Computed values

compound	symmetry	case	method	remark	result
Ta in place of one Si atom 2.7 Å below the Si-terminated hexagonal MoSi2(10-11) surface	-	-	rev-vdW-DF2	this method missed its lab check on pure metals	E_f(Ta_Si) with respect to solid Ta and Si 1.25 eV; E_segr from a like site at 4.5 Å depth to this site (negative if exothermic) -0.44 eV
Sc3As2	Pnma	r2SCAN structure, axes b < a < c	r2SCAN	-	(ρ₀λ)_a, constant mean free path 74.5 ×10⁻¹⁶ Ω m²; (ρ₀λ)_b, constant mean free path 17.1 ×10⁻¹⁶ Ω m²; ρλ along the c axis at constant λ 57.2 ×10⁻¹⁶ Ω m²; ratio λ/⟨σ⟩ of mean free path to direction-averaged conductivity (constant λ) 33.5 ×10⁻¹⁶ Ω m²
amorphous InGaZnO_x (In/Ga/Zn molar ratio 2/1/1)	-	18 Zn atoms, defect-free, melt-quenched sample 7	LAK on r2SCAN geometries	such values missed their lab check; a learned potential made the glass	overall mean magnitude of the ⁶⁷Zn NMR quadrupolar coupling C_Q 26.3 MHz; average absolute nuclear quadrupole coupling constant (C_Q) of ⁶⁷Zn for the 14 sites with 4-fold oxygen coordination 24.4 MHz; average absolute nuclear quadrupole coupling constant (C_Q) of ⁶⁷Zn for the 3 sites with 5-fold oxygen coordination 26.8 MHz
the reaction H2* → 2 H* on Ru(10-15) precovered with 5.9 C2H5 per nm²	-	1.35 nm² cell	rev-vdW-DF2	this method missed its lab check on clean surfaces' barriers; the layer rearranges into a lower form than its reference; it may split as it lands; the barrier may be too high, as the path starts above the reactants' lowest state; counts from the reactant's rearranged layer; the top may be too high, as its layer is in a higher form than the reactant's; the search may have missed a lower arrangement of the layer	activation energy (Ea) relative to the adsorbed reactant state 0.63 eV
Ir	Fm-3m	Al on Ir's site at the 1/2⟨110⟩ edge dislocation, Burgers vector 1/2⟨110⟩, line along ⟨112⟩, glide plane (111), one defect per 9.4 Å of line	PBEsol	-	nearest-neighbor distance of Al at the dislocation core 2.55 angstrom; Löwdin charge on Al at the dislocation core -0.53 e; lowest-energy site to core center distance 3.4 angstrom; excess Voronoi volume of its most stable site in the clean dislocation core 8.3 %
(Be, Ti)-codoped w-GaN with Be on 16.7% and Ti on 16.7% of cation sites	-	zero stress, one Ga32Be8Ti8N48 special quasirandom structure (SQS), single-domain	r2SCAN	the same calculation in r2SCAN+rVV10 missed its lab check	d33 4.7 pm/V; d31 -1.7 pm/V; d15 -1.0 pm/V; thin-film piezoelectric coefficient d33,f along c, substrate-clamped 3.51 pm/V
fluorinated α-Al2O3(0001) with 15.3 F/nm²	-	reaction AlBr* + F* + HBr(g) → AlBr2* + HF(g) at a top Al atom (originally bonded to 3 O and 3 F), 1.37 nm² surface cell	HSE06-D3(BJ)//r2SCAN+rVV10	not checked against measurements; a state may be metastable	reaction energy for uptake of the ligand 1.49 eV
Sm-doped tetragonal (P42/nmc) HfO2 with Sm on 12.5% of cation sites and compensating vacancies on 3.12% of O sites	-	stress-free, Hf28Sm4O62 SQS supercell, one configuration	HSE06	the same calculation in r2SCAN+rVV10 missed its lab check; the tetragonal cell is distorted, and is tetragonal only on average; nearer to cubic than to tetragonal	mean static dielectric constant at fixed strain 30.0; smallest principal value of εr^S (static) 24.4; intermediate principal value of the clamped static dielectric tensor 29.1; maximum principal static dielectric constant, strain-clamped 36.6
non-crystalline HfO2 with 6.7 surface OH groups per square nanometer	-	HfCl4 adsorbed on a full inhibitor layer of butylamine (bound by BuNH2 + OH* → C4H10N* + H2O; 4.2 per nm²), less one molecule per cell,, 1.19 nm² supercell	transition-state theory on HSE06-D3(BJ)//r2SCAN+rVV10	not checked against measurements; one patch of a glass that a learned potential made; with estimated vibrations	molecular desorption activation energy from the local Arrhenius slope at 250 °C 2.19 eV; log10(k_des/s⁻¹) for molecular desorption at 150 °C -9.0; log10(k_des/s⁻¹) for molecular desorption at 250 °C -4.0; log10(k_des/s⁻¹) for molecular desorption at 350 °C -0.6
Ce-substituted InGaZnO4 (R3m, 25% of the In sublattice, 3.1×10²¹ cm⁻³)	-	host crystal with unmixed Ga and Zn layers at its undoped r2SCAN lattice constants, regularly spaced neutral dopants, without spin-orbit effects	r2SCAN	not checked against measurements; dopant states pin the Fermi level, so the carrier count is an estimate	shift of the valence band maximum on doping, referenced to the host atomic cores 0.001 eV; retained spectral weight at the valence band maximum (VBM) 98 %; Ce character at the top of the valence band 0.3 %; valence band edge spin splitting (minority minus majority) 0.001 eV; host-core-aligned shift of the conduction band minimum (CBM) with doping 0.301 eV; unfolded weight at the conduction band edge Ec 87 %
clean In0.5Ga0.5As(110) surface	-	etch step *InCl2 + Cl2(g) → *InCl2-Cl + Cl (on 1 As and 1 In) (Cl2 splitting its Cl-Cl bond; once the site has reacted with 2 Cl2), 1.46 nm² surface cell	r2SCAN+rVV10	a surface atom is also pulled from its site; the alloy is an ordered stand-in; the reacting atom has left the lattice	zero-point correction to ΔEr, infinitely separated reactants to product 0.01 eV
rock salt Al0.67Sc0.33N with Mg on 8.33% of the cation sites and O on 8.33% of the anion sites	-	stress-free, one quasi-random Al28Sc16Mg4N44O4 cell	r2SCAN+rVV10	-	effective coordination number (ECN) of O 5.7; mean bond distance of O to its bonded neighbours 2.144 angstrom; effective coordination number (ECN) of N 5.8; mean bond distance of N to its bonded neighbours 2.098 angstrom